We ran rSCAN on GeC (P-6m2) (remark: doubtful: it includes the strain energy of another functional's geometry) and found that its heat of formation is 1.66 eV per atom.
We ran RPBE on MnIr2NiAl4 (Cmmm) (remark: doubtful: it includes the strain energy of another functional's geometry) and found that its heat of formation is -0.68 eV per atom.
We ran DFT (PBE) on ordered W0.5Mo0.5Se2 (Cc) (remark: doubtful: it includes the strain energy of another functional's geometry) and found that its heat of formation is -0.61 eV per atom.
When PbSi5C2Ge4 (Cm) is calculated with rSCAN (remark: doubtful: it includes the strain energy of another functional's geometry), the heat of formation is 0.31 eV per atom.
We ran r2SCAN meta-GGA on VTaNbC3 (C2/m) (C2/m ordering, 56% unlike pairs) and found that its heat of formation is -0.64 eV per atom.
When Sn2Sb2O7 (P2_1/c) is calculated with revPBE (remark: doubtful: it includes the strain energy of another functional's geometry), the heat of formation is -1.07 eV per atom.
We ran PBE+D3 on BaSi6 (Cmcm) and found that its heat of formation is -0.13 eV per atom.
When Ga2InB3N6 (P3m1) is calculated with PET-MAD-S 1.6 (machine-learned potential), the heat of formation is -0.35 eV per atom.
We ran r2SCAN meta-GGA on BaS (P63/mmc) (started as wurtzite) and found that its heat of formation is -2.30 eV per atom. When BaS (NaCl type, Fm-3m) is measured, the formation enthalpy is -443.5 kJ/mol (298 K).
We ran r2SCAN+rVV10 on ZrTi2VO8 (Cm) (remark: doubtful: it includes the strain energy of another functional's geometry) and found that its heat of formation is -3.27 eV per atom.
When Ag3Cu2NiAl2 (Amm2) is calculated with PET-OMat-S (machine-learned potential), the heat of formation is -0.08 eV per atom.
When CoCuAl2 (P4/mmm) is calculated with SevenNet-l3i5 (machine-learned potential) (remark: doubtful: it relaxed to a cell whose proportions differ from the given one's by over 8%), the heat of formation is -0.47 eV per atom.
When a two-dimensional crystal of Li3ScGa2S6 is calculated with r2SCAN+rVV10, the heat of formation is -1.19 eV per atom.
We ran DFT (PBE) on W2SeS6O3 (Cmmm) and found that its heat of formation is -0.34 eV per atom.
We ran r2SCAN meta-GGA on TiMn3O6 (R3) (remark: doubtful: it includes the strain energy of another functional's geometry) and found that its heat of formation is -2.45 eV per atom.
We ran r2SCAN+rVV10 on NbSeTe (P3m1) (remark: doubtful: it includes the strain energy of another functional's geometry) and found that its heat of formation is -0.71 eV per atom.
When ordered Nb0.5Ta0.5Si2 (Pmma) is calculated with DFT (PBE) (remark: doubtful: it includes the strain energy of another functional's geometry), the heat of formation is -0.33 eV per atom.
When Ca2MgPbGe2 (I-4) is calculated with DFT (PBEsol), the heat of formation is -0.31 eV per atom.
We ran LAK on Sn2CS (P6_3/mmc) (remark: doubtful: it includes the strain energy of another functional's geometry) and found that its heat of formation is 0.64 eV per atom.
When B2 AlRu (Pm-3m) is calculated with DFT (PBE), the heat of formation is -0.65 eV per atom. Measurements on it find a formation enthalpy of -120 kJ/mol.
We ran PET-OMAD-S (machine-learned potential) on GaB2P3 (I-4m2) and found that its heat of formation is -0.26 eV per atom.
When VMnAl2B2 (Amm2) is calculated with DFT-LDA (remark: doubtful: it includes the strain energy of another functional's geometry), the heat of formation is -0.49 eV per atom.
When Ba2LaNbO6 (Pmm2) is calculated with DFT (PBEsol), the heat of formation is -3.03 eV per atom.
When delta-Al3Ni2 is calculated with DFT (PBE), the heat of formation is -0.60 eV per atom. Experimentally, Al3Ni2 (P-3m1) has a formation enthalpy of -67.5 kcal/mol (298 K).
We ran RPBE on RuPd2Ni3Si3 (Amm2) (remark: doubtful: it includes the strain energy of another functional's geometry) and found that its heat of formation is -0.50 eV per atom.
When ordered GaSe0.75S0.25 (P3m1) is calculated with PET-OMat-S+D3(BJ) (machine-learned potential), the heat of formation is -0.59 eV per atom.
We ran DFT (PBE) on Y2ScAlN4 (R3m) (remark: doubtful: it includes the strain energy of another functional's geometry) and found that its heat of formation is -1.50 eV per atom.
When NbMoSe3Te (P3m1) is calculated with rVV10, the heat of formation is -0.54 eV per atom.
We ran r2SCAN meta-GGA on TaNb2N3 (Cm) and found that its heat of formation is -1.37 eV per atom.
When Cu2TaN2Br (P-6m2) is calculated with SevenNet-l3i5 (machine-learned potential), the heat of formation is -0.07 eV per atom.
When As2CO5 (Imm2) is calculated with r2SCAN meta-GGA (remark: doubtful: it includes the strain energy of another functional's geometry), the heat of formation is -0.88 eV per atom.
We ran LAK on Ba3ZrSn2O9 (P4/mmm) (remark: doubtful: it includes the strain energy of another functional's geometry) and found that its heat of formation is -2.91 eV per atom.